DFT results

Ta₃Sn (No. 223), La incorporated on the Ta sublattice (LaTa), 1/24 substitution; PET-MAD-S 1.6 (machine-learned potential); substitution energy: 1.88 eV
Ga2AsSb (P1), Sn substituting for Ga (site 4 of 4), 1 in 16; r²SCAN+D3(BJ)-ATM+SOC (remark: doubtful: it includes the strain energy of another functional's geometry); substitution energy: 1.31 eV
RuCo₂Cu (No. 123), Fe incorporated on the Cu sublattice (FeCu), 1/8 substitution; DFT (PBEsol) (remark: doubtful); substitution energy: -0.43 eV
TiAu8 (I4/mmm), Pt substituting for Au (next to 11 Au and 1 Ti), 1 in 24; r²SCAN+SOC (remark: doubtful: it includes the strain energy of another functional's geometry); substitution energy: -0.21 eV
Nb₆PtAl (No. 200), Ge incorporated on the Al sublattice (GeAl), 1/4 substitution; OFR2 (remark: doubtful: it includes the strain energy of another functional's geometry); substitution energy: -0.11 eV
tetragonal YSi₂, Ga incorporated on the Si sublattice (GaSi), 1/36 substitution; DFT (PBEsol); substitution energy: -0.24 eV
Cd₃Zn₃S₄Te₂ (No. 156), Cl incorporated on the Te sublattice (ClTe) (site 2 of 2), 1/8 substitution; rMS-RPBEl (remark: doubtful: it includes the strain energy of another functional's geometry); substitution energy: 0.66 eV
Sc₂NbSi₂ (No. 127), Hf incorporated on the Nb sublattice (HfNb), 1/6 substitution; r²SCAN+SOC; substitution energy: -0.12 eV
HfZrTi₄N₆ (No. 156), F incorporated on the N sublattice (FN) (site 2 of 6), 1/24 substitution; r²SCAN+D3(BJ); substitution energy: 0.65 eV
Nb₃Sb₂Te₅ (No. 217), S incorporated on the Te sublattice (STe) (4-fold site), 1/20 substitution; r²SCAN+D3(BJ)-ATM; substitution energy: -0.23 eV
L12 TiAl₃ (No. 221), Ag incorporated on the Ti sublattice (AgTi), 1/8 substitution; r2SCAN meta-GGA; substitution energy: 2.22 eV
Sr2AgGa3Al4 (P-4m2), Cd substituting for Ag, 1 in 4; HSE06 hybrid DFT; substitution energy: 0.15 eV
Nb₃B₄ (No. 12), Cl incorporated on the B sublattice (ClB) (9-fold site), 1/20 substitution; DFT (PBEsol); substitution energy: 5.02 eV
Zr₃GeN₂ (No. 194), Mo incorporated on the Zr sublattice (MoZr) (3-fold site), 1/18 substitution; r2SCAN meta-GGA; substitution energy: 2.14 eV
SnSi₂N₄ (No. 9), C incorporated on the N sublattice (CN) (site 2 of 4), 1/16 substitution; r2SCAN meta-GGA; substitution energy: 2.77 eV
Ti₂CrIr₂CoGa₂ (No. 115), Cu incorporated on the Cr sublattice (CuCr), 1/4 substitution; r2SCAN meta-GGA; substitution energy: -0.40 eV
CaMnC2O6 (R-3), La substituting for Ca, 1 in 4; DFT (PBEsol); substitution energy: 1.28 eV
Ba₂Nb₅O₉ (No. 123), In incorporated on the Nb sublattice (InNb) (5-fold site), 1/10 substitution; r²SCAN+SOC; substitution energy: 2.87 eV
ZnTiSiO₅ (No. 9), Cd incorporated on the Zn sublattice (CdZn), 1/4 substitution; WC (remark: doubtful: it includes the strain energy of another functional's geometry); substitution energy: 0.56 eV
Ta2Co (I4/mcm), Mo substituting for Co, 1 in 8; HSE06 hybrid DFT; substitution energy: 1.71 eV
Ba₂Pd₄AuSn₃ (No. 21), Al incorporated on the Sn sublattice (AlSn) (5-fold site), 1/9 substitution; DFT (PBEsol); substitution energy: 0.05 eV
SrHf3As4 (P63/mmc), Ti substituting for Hf (site 2 of 2), 1 in 18; r2SCAN meta-GGA; substitution energy: 0.48 eV
Cu3Au-type TiIr₃, As incorporated on the Ir sublattice (AsIr), 1/24 substitution; SevenNet-l3i5 (machine-learned potential); substitution energy: 1.13 eV
pseudowollastonite-type SrSiO₃, Sc incorporated on the Sr sublattice (ScSr) (site 1 of 2), 1/6 substitution; MACE-MPA-0 (machine-learned potential); substitution energy: 1.11 eV
BaCu2O2 (I41/amd), Pb substituting for Cu, 1 in 12; DFT-LDA (remark: doubtful: it includes the strain energy of another functional's geometry); substitution energy: 1.05 eV
Ga₃S₄ (No. 141), Cd incorporated on the Ga sublattice (CdGa) (4-fold site), 1/12 substitution; PET-OMat-S (machine-learned potential); substitution energy: -0.49 eV
Ta₃Ni (No. 223), Hf incorporated on the Ta sublattice (HfTa), 1/24 substitution; r2SCAN meta-GGA; substitution energy: -0.02 eV
Ga₅Al₂Sb₇ (No. 8), Sn incorporated on the Ga sublattice (SnGa) (site 5 of 5), 1/15 substitution; MACE-MPA-0+D3(BJ) (machine-learned potential); substitution energy: 0.45 eV
MoCu (No. 123), W incorporated on the Mo sublattice (WMo), 1/16 substitution; rev-vdW-DF2 (remark: doubtful: it includes the strain energy of another functional's geometry); substitution energy: 0.28 eV
HfNi₂Si₂ (No. 139), Sb incorporated on the Ni sublattice (SbNi), 1/10 substitution; r2SCAN meta-GGA; substitution energy: 4.39 eV
wolframite-type InVO4 (P2/c), Cd substituting for V, 1 in 4; r2SCAN meta-GGA; substitution energy: 10.30 eV
C11b Cr₂Al, vanadium incorporated on the Al sublattice, 1/9 substitution; MACE-MPA-0 (machine-learned potential); substitution energy: 0.27 eV